Within DD-RSH-CAM, aluminum-site zinc (ZnAl) in luzonite-type AlAs₄Ga₃ (atomically ordered alloy) is found to have a distance from the Zn atom to its nearest neighbour, As (charge -1) of 2.46 Å and a displacement of the Zn atom from the lattice site (charge -1) of 0.00 Å. Within DD-RSH-CAM, the zinc interstitial (Znᵢ) in cubic AsIn [F-43m] is found to have a distance from the Zn atom to its nearest neighbour, As (charge +2) of 2.60 Å. Gallium-site zinc (ZnGa) in CuAu-ordered AlAs₂Ga [P-4m2] (atomically ordered alloy) was studied in DD-RSH-CAM, where its distance from the Zn atom to its nearest neighbour, As (charge 0) equals 2.46 Å, its displacement of the Zn atom from the lattice site (charge 0) equals 0.01 Å, its distance from the Zn atom to its nearest neighbour, As (charge -1) equals 2.47 Å and its displacement of the Zn atom from the lattice site (charge -1) equals 0.00 Å.